Relaxed structures from a DFT study of interstitial H in amorphous In-Hf-Zn oxide (In:Hf:Zn = 3:1:2)

They can include metastable forms and reference structures, such as a clean host or a free molecule. Learned potentials proposed many of the starting structures, and made any amorphous part.

A periodic cell (HHf10In30O85Zn20, charge -1), relaxed in r2SCAN:
146
Lattice="12.2033 0 0 0 12.2033 0 0 0 12.2033" pbc="T T T"
O 6.596 8.313 0.363
O 11.544 10.833 0.45
In 10.105 5.427 0.587
O 8.375 1.37 0.733
Zn 3.125 2.032 0.776
O 3.029 5.394 0.921
O 1.393 8.599 1.159
O 2.288 12.108 1.153
Hf 1.051 6.227 1.304
O 8.283 6.247 1.297
In 6.56 0.443 1.429
O 5.134 2.062 1.397
In 0.069 3.011 1.442
In 5.238 9.237 1.508
O 7.666 10.664 1.484
O 11.368 7.002 1.57
In 8.343 8.406 1.561
O 5.774 5.647 1.732
In 11.656 9.163 1.787
Zn 8.965 2.693 1.919
O 10.418 3.907 2.006
O 5.09 11.155 2.295
O 12.035 1.2 2.488
O 2.507 2.326 2.617
O 0.636 4.666 2.634
Hf 4.029 5.954 2.651
O 7.616 3.766 2.81
O 4.21 8.053 2.827
Zn 2.347 8.874 2.815
O 9.804 9.269 2.809
In 1.999 0.316 3.147
O 2.074 6.77 3.064
In 8.648 11.188 3.197
O 7.411 0.865 3.335
Zn 4.398 2.357 3.265
Hf 7.317 5.743 3.25
O 7.338 7.867 3.385
O 0.125 8.819 3.821
Zn 1.82 3.716 3.901
O 3.617 4.426 3.908
O 2.865 10.412 3.865
O 9.714 2.442 4.126
O 9.28 5.951 4.056
In 10.854 4.416 4.164
O 5.466 6.096 4.237
O 3.798 0.625 4.323
In 10.434 7.732 4.266
Hf 4.864 11.08 4.292
Hf 11.338 1.135 4.416
Hf 7.578 2.536 4.45
O 7.112 10.725 4.534
O 10.059 11.763 4.519
Zn 1.085 7.223 4.684
O 0.724 12.057 4.689
O 5.561 2.663 4.762
O 0.262 2.95 4.793
Zn 4.042 7.714 5.033
O 7.166 4.533 5.247
O 11.746 6.234 5.188
In 7.202 8.734 5.316
O 5.034 9.3 5.374
Hf 5.014 4.524 5.569
In 1.556 10.354 5.61
O 2.22 8.31 5.837
O 9.385 8.758 5.756
Zn 10.375 10.495 5.992
O 5.446 11.991 6.122
O 8.014 1.821 6.347
O 10.208 4.211 6.319
O 3.848 6.25 6.325
O 3.538 3.277 6.371
In 7.577 11.907 6.406
H 1.985 1.109 6.481
In 3.896 1.186 6.471
O 11.291 1.279 6.611
In 8.399 5.314 6.68
O 12.06 9.99 6.706
O 7.255 7.121 6.762
In 0.847 2.405 6.942
Zn 9.799 2.459 7.006
O 2.994 11.097 7.06
O 1.146 4.426 7.198
O 7.117 9.876 7.214
In 11.623 5.578 7.281
In 5.018 10.247 7.416
O 9.398 11.426 7.38
Zn 5.491 6.776 7.531
Zn 8.92 8.168 7.613
O 5.36 4.791 7.733
In 2.546 7.69 7.824
In 3.091 4.488 8.002
O 9.699 6.373 7.97
Zn 10.766 0.286 8.347
O 0.349 7.219 8.29
O 4.649 8.33 8.276
O 7.96 4.041 8.393
O 7.11 0.172 8.482
O 4.246 1.456 8.508
Zn 7.697 2.057 8.481
In 12.005 9.304 8.615
Zn 8.201 10.644 8.846
O 0.975 1.872 9.047
O 9.664 1.861 9.015
Zn 2.572 11.089 8.971
O 3.054 6.21 9.126
O 9.75 9.122 9.149
O 1.968 9.216 9.158
Zn 6.339 4.638 9.406
O 11.476 4.706 9.374
O 4.567 10.836 9.477
O 11.599 11.244 9.538
Zn 2.818 1.935 9.717
In 9.323 4.987 9.73
In 5.606 0.515 9.834
O 2.583 3.893 10.091
O 7.207 9.424 10.128
O 7.485 6.207 10.222
In 12.071 6.592 10.328
In 5.207 8.891 10.308
O 7.001 2.091 10.503
In 0.296 3.24 10.495
Zn 8.628 7.914 10.457
O 11.976 8.758 10.762
O 1.962 11.324 10.842
O 9.035 11.737 10.817
Hf 3.371 5.574 11.044
O 10.087 6.538 10.982
Hf 10.501 10.306 10.99
Hf 9.163 1.719 11.085
O 5.287 4.494 11.087
O 4.717 7.039 11.111
O 3.991 1.405 11.224
In 1.821 9.073 11.327
O 9.278 3.754 11.447
O 1.654 6.802 11.436
O 11.168 1.654 11.554
Zn 7.61 10.572 11.699
Zn 5.62 2.742 11.803
O 5.922 11.732 11.793
In 0.56 0.264 12.039
O 9.302 9.045 12.01
O 3.898 9.497 12.019
In 3.776 11.59 11.978
O 1.379 2.281 12.141
In 6.485 6.189 12.069
O 0.028 4.8 12.167

A periodic cell (HHf10In30O85Zn20, charge -1), relaxed in HSE06:
146
Lattice="12.2033 0 0 0 12.2033 0 0 0 12.2033" pbc="T T T"
O 6.567 8.353 0.418
O 11.556 10.813 0.442
O 8.286 1.381 0.659
In 10.137 5.536 0.65
Zn 3.107 2.026 0.785
O 3.048 5.414 0.916
O 1.393 8.606 1.162
O 2.309 12.11 1.159
Hf 1.069 6.197 1.298
O 8.28 6.301 1.304
In 6.558 0.417 1.429
O 5.156 2.039 1.384
In 12.14 3.007 1.381
Zn 8.722 3.028 1.451
In 5.122 9.214 1.484
O 7.739 10.71 1.487
O 11.404 7.018 1.578
In 8.31 8.467 1.594
O 5.784 5.685 1.75
In 11.661 9.161 1.793
O 10.344 3.927 1.994
O 5.131 11.105 2.314
O 12.041 1.214 2.459
O 2.573 2.289 2.642
O 0.617 4.617 2.578
Hf 4.031 5.945 2.668
O 7.603 3.801 2.781
O 4.168 8.04 2.841
O 9.822 9.257 2.815
Zn 2.29 8.85 2.863
O 2.059 6.721 3.077
In 2.069 0.299 3.16
In 8.664 11.223 3.215
O 7.432 0.866 3.322
Zn 4.456 2.345 3.26
Hf 7.331 5.789 3.272
O 7.362 7.885 3.433
Zn 1.819 3.692 3.831
O 0.154 8.804 3.809
O 3.629 4.42 3.918
O 2.88 10.405 3.881
O 9.322 5.964 3.986
In 10.829 4.408 4.177
O 3.849 0.608 4.336
O 9.758 2.468 4.285
O 5.465 6.106 4.251
In 10.445 7.728 4.265
Hf 4.891 11.058 4.304
Hf 11.386 1.148 4.384
Hf 7.646 2.544 4.385
O 10.124 11.762 4.477
O 7.145 10.739 4.561
O 5.615 2.686 4.747
Zn 1.086 7.195 4.709
O 0.769 12.069 4.674
O 0.275 2.961 4.793
Zn 4.047 7.709 5.056
O 7.216 4.56 5.225
O 11.734 6.231 5.208
In 7.227 8.751 5.35
O 5.055 9.289 5.383
Hf 5.045 4.514 5.563
In 1.569 10.361 5.62
O 9.411 8.749 5.76
O 2.221 8.303 5.852
Zn 10.39 10.503 5.974
O 5.437 11.975 6.144
O 7.972 1.819 6.34
O 10.193 4.238 6.343
O 3.845 6.232 6.338
O 3.595 3.278 6.408
In 7.555 11.913 6.426
H 2.009 1.132 6.451
In 3.912 1.19 6.474
O 11.326 1.267 6.614
O 12.073 9.982 6.703
Zn 9.797 2.421 6.845
In 8.367 5.279 6.758
O 7.277 7.118 6.773
In 0.856 2.404 6.947
O 2.982 11.077 7.068
O 1.138 4.418 7.222
O 7.089 9.878 7.22
In 11.608 5.561 7.3
O 9.384 11.417 7.346
In 5.001 10.249 7.418
Zn 5.495 6.793 7.528
Zn 8.973 8.119 7.602
O 5.403 4.816 7.733
In 2.536 7.712 7.84
In 3.095 4.543 7.963
O 9.696 6.337 8.017
Zn 10.743 0.278 8.327
O 0.334 7.208 8.301
O 4.633 8.342 8.271
O 7.121 0.145 8.497
O 4.248 1.401 8.508
Zn 7.714 2.047 8.459
O 7.969 4.041 8.455
In 11.995 9.294 8.607
Zn 8.188 10.598 8.823
O 9.654 1.842 9.014
O 1.002 1.883 9.04
Zn 2.556 11.084 8.98
O 3.066 6.23 9.12
O 9.731 9.106 9.152
O 1.942 9.214 9.171
Zn 6.337 4.637 9.436
O 11.465 4.683 9.406
O 4.552 10.834 9.48
O 11.562 11.213 9.515
Zn 2.85 1.968 9.7
In 5.616 0.498 9.83
In 9.324 4.948 9.805
O 2.593 3.919 10.071
O 7.184 9.406 10.141
O 7.498 6.193 10.276
In 12.07 6.574 10.329
In 5.188 8.902 10.294
O 6.976 2.085 10.458
In 0.333 3.236 10.482
Zn 8.623 7.899 10.471
O 11.962 8.738 10.754
O 9.04 11.716 10.832
O 1.923 11.326 10.857
Hf 9.161 1.645 11.043
Hf 3.384 5.586 11.036
O 10.101 6.517 11
Hf 10.5 10.278 10.989
O 5.28 4.504 11.112
O 4.729 7.057 11.11
O 3.98 1.409 11.227
In 1.785 9.078 11.335
O 1.651 6.795 11.43
O 9.201 3.721 11.546
O 11.154 1.655 11.572
Zn 7.591 10.553 11.706
Zn 5.614 2.724 11.783
O 5.894 11.714 11.795
In 3.752 11.598 11.937
O 9.286 9.034 12.016
O 3.86 9.506 11.987
In 0.554 0.269 12.098
In 6.477 6.23 12.094
O 1.35 2.287 12.157
O 0.015 4.809 12.157
